DFT results

TiB2 [#191], V solute, element-rich limits at μi = μi(pure element) or where a vacancy formation energy reaches zero, other compounds neglected by optB86b-vdW on r2SCAN geometries (remark: not checked against measurements; may not be converged with the cell's size; this route is in doubt) → equilibrium activation energy for diffusion by the interstitial mechanism, relative to its most stable site (Ti-rich limit) 9.35 eV, equilibrium activation energy for diffusion by the interstitial mechanism, relative to its most stable site (B-rich limit) 12.64 eV
TaN [P-62m], dissolved Pt, rich limits set by the pure elements or spontaneous vacancies, ignoring other compounds by PBEsol on r2SCAN geometries (remark: not checked against measurements; may not be converged with the cell's size; this route is in doubt) → equilibrium activation energy for diffusion by the interstitial mechanism, relative to its most stable site (Ta-rich limit) 6.67 eV, equilibrium activation energy for diffusion by the interstitial mechanism, relative to its most stable site (N-rich limit) 9.36 eV
W2C [P-31m], dissolved Ir, rich limits set by the pure elements or spontaneous vacancies, ignoring other compounds by PBEsol on r2SCAN geometries (remark: not checked against measurements) → equilibrium activation energy for diffusion by the interstitial mechanism, relative to its most stable site (W-rich limit) 4.96 eV, equilibrium activation energy for diffusion by the interstitial mechanism, relative to its most stable site (C-rich limit) 5.06 eV
Nb [Im-3m], dissolved Pd by r2SCAN meta-GGA (remark: this method missed its lab check) → equilibrium interstitial diffusion activation energy Q, measured from its lowest-energy site 3.44 eV
HfB2 [P6/mmm], dissolved Sn, rich limits set by the pure elements or spontaneous vacancies, ignoring other compounds by optB86b-vdW on r2SCAN geometries (remark: not checked against measurements; may not be converged with the cell's size; this route is in doubt) → equilibrium activation energy for diffusion by the interstitial mechanism, relative to its most stable site (Hf-rich limit) 10.41 eV, equilibrium activation energy for diffusion by the interstitial mechanism, relative to its most stable site (B-rich limit) 12.84 eV
Mo3Si [#223], V solute, element-rich limits at μi = μi(pure element) or where a vacancy formation energy reaches zero, other compounds neglected by r2SCAN meta-GGA (remark: not checked against measurements) → equilibrium activation energy for diffusion by the interstitial mechanism, relative to its most stable site (Mo-rich limit) 7.57 eV, equilibrium activation energy for diffusion by the interstitial mechanism, relative to its most stable site (Si-rich limit) 8.01 eV
VN [#187], Ag solute, element-rich limits at μi = μi(pure element) or where a vacancy formation energy reaches zero, other compounds neglected by optB86b-vdW on r2SCAN geometries (remark: not checked against measurements; this route is in doubt) → equilibrium activation energy for diffusion by the interstitial mechanism, relative to its most stable site (V-rich limit) 9.47 eV, equilibrium activation energy for diffusion by the interstitial mechanism, relative to its most stable site (N-rich limit) 12.20 eV
TaSi2 [#180], Rh solute, element-rich limits at μi = μi(pure element) or where a vacancy formation energy reaches zero, other compounds neglected by optB86b-vdW on r2SCAN geometries (remark: not checked against measurements) → equilibrium activation energy for diffusion by the interstitial mechanism, relative to its most stable site (Ta-rich limit) 4.06 eV, equilibrium activation energy for diffusion by the interstitial mechanism, relative to its most stable site (Si-rich limit) 4.42 eV
Ti5Si3 [#193], Os solute, element-rich limits at μi = μi(pure element) or where a vacancy formation energy reaches zero, other compounds neglected by r2SCAN meta-GGA (remark: not checked against measurements; a lower, disordered structure isn't counted; this route is in doubt) → equilibrium activation energy for diffusion by the interstitial mechanism, relative to its most stable site (Ti-rich limit) 2.28 eV, equilibrium activation energy for diffusion by the interstitial mechanism, relative to its most stable site (Si-rich limit) 3.06 eV
ZrSi2 [#63], Nb solute, element-rich limits at μi = μi(pure element) or where a vacancy formation energy reaches zero, other compounds neglected by RPBE on r2SCAN geometries (remark: not checked against measurements) → equilibrium activation energy for diffusion by the interstitial mechanism, relative to its most stable site (Zr-rich limit) 3.72 eV, equilibrium activation energy for diffusion by the interstitial mechanism, relative to its most stable site (Si-rich limit) 5.21 eV
HfC [#225], Ti solute, element-rich limits at μi = μi(pure element) or where a vacancy formation energy reaches zero, other compounds neglected by optB86b-vdW on r2SCAN geometries (remark: not checked against measurements) → equilibrium activation energy for diffusion by the interstitial mechanism, relative to its most stable site (Hf-rich limit) 8.99 eV, equilibrium activation energy for diffusion by the interstitial mechanism, relative to its most stable site (C-rich limit) 10.41 eV
MoC [#187], Pd solute, element-rich limits at μi = μi(pure element) or where a vacancy formation energy reaches zero, other compounds neglected by r2SCAN meta-GGA (remark: not checked against measurements) → equilibrium activation energy for diffusion by the interstitial mechanism, relative to its most stable site (Mo-rich limit) 7.97 eV, equilibrium activation energy for diffusion by the interstitial mechanism, relative to its most stable site (C-rich limit) 8.40 eV
TiC [Fm-3m], dissolved Rh, rich limits set by the pure elements or spontaneous vacancies, ignoring other compounds by r2SCAN meta-GGA (remark: not checked against measurements) → equilibrium activation energy for diffusion by the interstitial mechanism, relative to its most stable site (Ti-rich limit) 6.07 eV, equilibrium activation energy for diffusion by the interstitial mechanism, relative to its most stable site (C-rich limit) 6.87 eV
NbC [#225], Zn solute, element-rich limits at μi = μi(pure element) or where a vacancy formation energy reaches zero, other compounds neglected by r2SCAN meta-GGA (remark: not checked against measurements; this route is in doubt) → equilibrium activation energy for diffusion by the interstitial mechanism, relative to its most stable site (Nb-rich limit) 6.59 eV, equilibrium activation energy for diffusion by the interstitial mechanism, relative to its most stable site (C-rich limit) 6.65 eV
NbSi2 [P6222], dissolved Pt, rich limits set by the pure elements or spontaneous vacancies, ignoring other compounds by r2SCAN meta-GGA (remark: not checked against measurements) → equilibrium activation energy for diffusion by the interstitial mechanism, relative to its most stable site (Nb-rich limit) 3.81 eV, equilibrium activation energy for diffusion by the interstitial mechanism, relative to its most stable site (Si-rich limit) 3.54 eV
Ta [#229], Be solute by RPBE on r2SCAN geometries (remark: the same calculation in r2SCAN missed its lab check) → equilibrium interstitial diffusion activation energy Q, measured from its lowest-energy site 1.71 eV
Ta2C [P-3m1], dissolved Rh, rich limits set by the pure elements or spontaneous vacancies, ignoring other compounds by optB86b-vdW on r2SCAN geometries (remark: not checked against measurements) → equilibrium activation energy for diffusion by the interstitial mechanism, relative to its most stable site (Ta-rich limit) 6.49 eV, equilibrium activation energy for diffusion by the interstitial mechanism, relative to its most stable site (C-rich limit) 7.49 eV
Nb2N [#162], Ge solute, element-rich limits at μi = μi(pure element) or where a vacancy formation energy reaches zero, other compounds neglected by optB86b-vdW on r2SCAN geometries (remark: not checked against measurements; a lower, disordered structure isn't counted; this route is in doubt) → equilibrium activation energy for diffusion by the interstitial mechanism, relative to its most stable site (Nb-rich limit) 3.43 eV, equilibrium activation energy for diffusion by the interstitial mechanism, relative to its most stable site (N-rich limit) 4.55 eV
Ni2Si [#62], Co solute, element-rich limits at μi = μi(pure element) or where a vacancy formation energy reaches zero, other compounds neglected by r2SCAN meta-GGA (remark: not checked against measurements) → equilibrium activation energy for diffusion by the interstitial mechanism, relative to its most stable site (Ni-rich limit) 3.90 eV, equilibrium activation energy for diffusion by the interstitial mechanism, relative to its most stable site (Si-rich limit) 4.56 eV
MoP [#187], In solute, element-rich limits at μi = μi(pure element) or where a vacancy formation energy reaches zero, other compounds neglected by RPBE on r2SCAN geometries (remark: not checked against measurements) → equilibrium activation energy for diffusion by the interstitial mechanism, relative to its most stable site (Mo-rich limit) 7.57 eV, equilibrium activation energy for diffusion by the interstitial mechanism, relative to its most stable site (P-rich limit) 6.95 eV
NiSi2 [#225], Sn solute, element-rich limits at μi = μi(pure element) or where a vacancy formation energy reaches zero, other compounds neglected by optB86b-vdW on r2SCAN geometries (remark: not checked against measurements) → equilibrium activation energy for diffusion by the interstitial mechanism, relative to its most stable site (Ni-rich limit) 5.95 eV, equilibrium activation energy for diffusion by the interstitial mechanism, relative to its most stable site (Si-rich limit) 5.46 eV
RuSi [#221], Sb solute, element-rich limits at μi = μi(pure element) or where a vacancy formation energy reaches zero, other compounds neglected by RPBE on r2SCAN geometries (remark: not checked against measurements) → equilibrium activation energy for diffusion by the interstitial mechanism, relative to its most stable site (Ru-rich limit) 8.39 eV, equilibrium activation energy for diffusion by the interstitial mechanism, relative to its most stable site (Si-rich limit) 7.92 eV
ZrN [#225], V solute, element-rich limits at μi = μi(pure element) or where a vacancy formation energy reaches zero, other compounds neglected by r2SCAN meta-GGA (remark: not checked against measurements) → equilibrium activation energy for diffusion by the interstitial mechanism, relative to its most stable site (Zr-rich limit) 7.37 eV, equilibrium activation energy for diffusion by the interstitial mechanism, relative to its most stable site (N-rich limit) 9.58 eV
ZrB2 [P6/mmm], dissolved Os, rich limits set by the pure elements or spontaneous vacancies, ignoring other compounds by RPBE on r2SCAN geometries (remark: not checked against measurements; may not be converged with the cell's size; this route is in doubt) → equilibrium activation energy for diffusion by the interstitial mechanism, relative to its most stable site (Zr-rich limit) 7.47 eV, equilibrium activation energy for diffusion by the interstitial mechanism, relative to its most stable site (B-rich limit) 10.26 eV
CoSi2 [#225], Pd solute, element-rich limits at μi = μi(pure element) or where a vacancy formation energy reaches zero, other compounds neglected by r2SCAN meta-GGA (remark: not checked against measurements; this route is in doubt) → equilibrium activation energy for diffusion by the interstitial mechanism, relative to its most stable site (Co-rich limit) 2.89 eV, equilibrium activation energy for diffusion by the interstitial mechanism, relative to its most stable site (Si-rich limit) 3.53 eV
TiSi2 [Cmcm], dissolved Sn, rich limits set by the pure elements or spontaneous vacancies, ignoring other compounds by r2SCAN meta-GGA (remark: not checked against measurements) → equilibrium activation energy for diffusion by the interstitial mechanism, relative to its most stable site (Ti-rich limit) 7.51 eV, equilibrium activation energy for diffusion by the interstitial mechanism, relative to its most stable site (Si-rich limit) 6.80 eV
TiSi [Pnma], dissolved Li, rich limits set by the pure elements or spontaneous vacancies, ignoring other compounds by optB86b-vdW on r2SCAN geometries (remark: not checked against measurements) → equilibrium activation energy for diffusion by the interstitial mechanism, relative to its most stable site (Ti-rich limit) 3.68 eV, equilibrium activation energy for diffusion by the interstitial mechanism, relative to its most stable site (Si-rich limit) 3.81 eV
HfN [#225], Be solute, element-rich limits at μi = μi(pure element) or where a vacancy formation energy reaches zero, other compounds neglected by r2SCAN meta-GGA (remark: not checked against measurements) → equilibrium activation energy for diffusion by the interstitial mechanism, relative to its most stable site (Hf-rich limit) 5.77 eV, equilibrium activation energy for diffusion by the interstitial mechanism, relative to its most stable site (N-rich limit) 5.81 eV
TaC [Fm-3m], dissolved Ga, rich limits set by the pure elements or spontaneous vacancies, ignoring other compounds by r2SCAN meta-GGA (remark: not checked against measurements) → equilibrium activation energy for diffusion by the interstitial mechanism, relative to its most stable site (Ta-rich limit) 8.56 eV, equilibrium activation energy for diffusion by the interstitial mechanism, relative to its most stable site (C-rich limit) 9.19 eV
WC [P-6m2], dissolved Ir, rich limits set by the pure elements or spontaneous vacancies, ignoring other compounds by RPBE on r2SCAN geometries (remark: not checked against measurements) → equilibrium activation energy for diffusion by the interstitial mechanism, relative to its most stable site (W-rich limit) 10.14 eV, equilibrium activation energy for diffusion by the interstitial mechanism, relative to its most stable site (C-rich limit) 10.55 eV
W [#223], Zn solute by PBEsol on r2SCAN geometries (remark: the same calculation in r2SCAN missed its lab check) → equilibrium interstitial diffusion activation energy Q, measured from its lowest-energy site 6.01 eV
Nb4N3 [#139], Li solute, element-rich limits at μi = μi(pure element) or where a vacancy formation energy reaches zero, other compounds neglected by PBEsol on r2SCAN geometries (remark: not checked against measurements) → equilibrium activation energy for diffusion by the interstitial mechanism, relative to its most stable site (Nb-rich limit) 4.77 eV, equilibrium activation energy for diffusion by the interstitial mechanism, relative to its most stable site (N-rich limit) 6.81 eV